Simulation summary

crystal & symmetry & functional & result & expt. \\
\hline
tetragonal Hf$_{8}$Al$_{3}$Pb & P422, tetragonal & PET-OMat-S (machine-learned potential) & polycrystalline transverse sound velocity 2.308 km/s; Debye temperature Θ$_{D}$ from the average sound velocity 276.3 K & - \\
Ta2PdRu5Si4 & I4/mmm & PET-MAD-S 1.6 (machine-learned potential) & polycrystalline transverse sound velocity 2.737 km/s; Debye temperature Θ$_{D}$ from the average sound velocity 382.2 K & - \\
Hf4Nb4Ni3Pd & I4mm & SevenNet-0 (machine-learned potential) & polycrystalline transverse sound velocity 1.368 km/s; Debye temperature Θ$_{D}$ from the average sound velocity 179.3 K & - \\
orthorhombic In$_{3}$P$_{2}$As & Pmn2$_{1}$, orthorhombic & DFT-LDA & polycrystalline transverse sound velocity 2.493 km/s; Debye temperature Θ$_{D}$ from the average sound velocity 281.6 K & - \\
MnNi4 & I4/m & DFT (PBEsol) & polycrystalline transverse sound velocity 3.301 km/s; Debye temperature Θ$_{D}$ from the average sound velocity 496.6 K & - \\
orthorhombic GaTaO$_{4}$ & Cmmm, orthorhombic & DFT-LDA & polycrystalline transverse sound velocity 3.599 km/s; Debye temperature Θ$_{D}$ from the average sound velocity 543.6 K & - \\
orthorhombic LaCd & Cmcm, orthorhombic & SG4 & polycrystalline transverse sound velocity 1.530 km/s; Debye temperature Θ$_{D}$ from the average sound velocity 167.2 K & - \\
tetragonal ZnAlGaSe$_{4}$ & I-4, tetragonal & DFT (PBEsol) & polycrystalline transverse sound velocity 2.312 km/s; Debye temperature Θ$_{D}$ from the average sound velocity 266.5 K & - \\
Na2InAlSe2S2 & C2 & PET-OMAD-S (machine-learned potential) & polycrystalline transverse sound velocity 1.567 km/s; Debye temperature Θ$_{D}$ from the average sound velocity 177.7 K & - \\
tetragonal Zr$_{4}$TiNb$_{3}$Ge$_{4}$ & I-42m, tetragonal & MACE-MPA-0 (machine-learned potential) & polycrystalline transverse sound velocity 3.095 km/s; Debye temperature Θ$_{D}$ from the average sound velocity 388.0 K & - \\
cubic Al$_{4}$P$_{3}$N & Pm-3m, cubic & DFT (PBEsol) & polycrystalline transverse sound velocity 4.816 km/s; Debye temperature Θ$_{D}$ from the average sound velocity 656.9 K & - \\
orthorhombic K$_{2}$NaBr$_{3}$ & Immm, orthorhombic & DFT (PBEsol) & polycrystalline transverse sound velocity 1.746 km/s; Debye temperature Θ$_{D}$ from the average sound velocity 182.1 K & - \\
monoclinic Rb$_{4}$Sn$_{3}$GeSb$_{2}$Bi$_{2}$ & Cm, monoclinic & r2SCAN meta-GGA & polycrystalline transverse sound velocity 1.640 km/s; Debye temperature Θ$_{D}$ from the average sound velocity 160.0 K & - \\
Ba2YLuO5 & P1 & MACE-MPA-0 (machine-learned potential) & polycrystalline transverse sound velocity 2.583 km/s; Debye temperature Θ$_{D}$ from the average sound velocity 323.8 K & - \\
CaFe2Al3 & P4/mmm & HISS & polycrystalline transverse sound velocity 3.788 km/s; Debye temperature Θ$_{D}$ from the average sound velocity 485.7 K & - \\
orthorhombic ZrB & Cmcm, orthorhombic & DFT (PBEsol) & polycrystalline transverse sound velocity 4.483 km/s; Debye temperature Θ$_{D}$ from the average sound velocity 623.9 K & - \\
orthorhombic LiAuS & Cmcm, orthorhombic & vdW-DF3-opt2 & polycrystalline transverse sound velocity 1.102 km/s; Debye temperature Θ$_{D}$ from the average sound velocity 136.9 K & - \\
orthorhombic Cs$_{2}$Li$_{2}$TiTe$_{4}$ & C222, orthorhombic & DFT (PBEsol) & polycrystalline transverse sound velocity 1.426 km/s; Debye temperature Θ$_{D}$ from the average sound velocity 143.8 K & - \\
Cs4BaSr3Bi4 & I-42m & PBE0+SOC & polycrystalline transverse sound velocity 1.157 km/s; Debye temperature Θ$_{D}$ from the average sound velocity 103.0 K & - \\
tetragonal PdAuNi$_{2}$Sn$_{8}$ & I4/mmm, tetragonal & PET-OMat-S (machine-learned potential) & polycrystalline transverse sound velocity 1.022 km/s; Debye temperature Θ$_{D}$ from the average sound velocity 122.0 K & - \\
tetragonal Sn$_{4}$PbGeSi$_{2}$ & I-4, tetragonal & PET-OMat-S (machine-learned potential) & polycrystalline transverse sound velocity 2.194 km/s; Debye temperature Θ$_{D}$ from the average sound velocity 230.3 K & - \\
monoclinic K$_{2}$Te$_{5}$ & C2/m, monoclinic & r2SCAN meta-GGA & polycrystalline transverse sound velocity 1.294 km/s; Debye temperature Θ$_{D}$ from the average sound velocity 128.1 K & - \\
monoclinic Al$_{4}$InNPAs$_{3}$ & Cm, monoclinic & DFT (PBEsol) & polycrystalline transverse sound velocity 3.243 km/s; Debye temperature Θ$_{D}$ from the average sound velocity 394.0 K; hole effective mass (harmonic mean over directions) 0.380 m₀ & - \\
cubic ordered Mg$_{2}$Sn$_{0.75}$Ge$_{0.25}$ & Pm-3m, cubic & PET-OMAD-S (machine-learned potential) & polycrystalline transverse sound velocity 2.670 km/s; Debye temperature Θ$_{D}$ from the average sound velocity 303.4 K & - \\
orthorhombic La$_{2}$CuPS$_{5}$ & Ima2, orthorhombic & DFT (PBEsol) & polycrystalline transverse sound velocity 2.556 km/s; Debye temperature Θ$_{D}$ from the average sound velocity 314.2 K & - \\
orthorhombic VCu$_{2}$ & Immm, orthorhombic & HSE06 hybrid DFT & polycrystalline transverse sound velocity 2.446 km/s; Debye temperature Θ$_{D}$ from the average sound velocity 357.5 K & - \\
Mg4Cu3AgAl4 & P2/m & SevenNet-0 (machine-learned potential) & polycrystalline transverse sound velocity 2.413 km/s; Debye temperature Θ$_{D}$ from the average sound velocity 316.8 K & - \\
orthorhombic MgCdZn$_{4}$S$_{6}$ & Pmm2, orthorhombic & DFT (PBEsol) & polycrystalline transverse sound velocity 2.614 km/s; Debye temperature Θ$_{D}$ from the average sound velocity 318.5 K & - \\
monoclinic Cs$_{2}$Ag$_{2}$Cd$_{2}$Te$_{3}$Se & C2, monoclinic & DFT (PBEsol) & polycrystalline transverse sound velocity 1.274 km/s; Debye temperature Θ$_{D}$ from the average sound velocity 134.9 K & - \\
tetragonal Ni$_{5}$Au & P4/mmm, tetragonal & BEEF-vdW & polycrystalline transverse sound velocity 2.306 km/s; Debye temperature Θ$_{D}$ from the average sound velocity 333.0 K & - \\
tetragonal Pd$_{2}$Si & I4/mmm, tetragonal & vdW-DF2 & polycrystalline transverse sound velocity 1.736 km/s; Debye temperature Θ$_{D}$ from the average sound velocity 232.8 K & Pd2Si (P-62m): Debye temperature 337 K (calorimetric, low-temperature specific heat) \\
orthorhombic Na$_{3}$BaCa$_{2}$P$_{2}$Sb & Amm2, orthorhombic & MACE-MPA-0 (machine-learned potential) & polycrystalline transverse sound velocity 2.734 km/s; Debye temperature Θ$_{D}$ from the average sound velocity 301.9 K & - \\